First-principles data

PBEsol predicts that Ba2BiTaO6 in Amm2 (on the lattice of Pb2BiTaO6) (remark: doubtful) has a hole mass (harmonic mean over directions) of 0.197 m_e.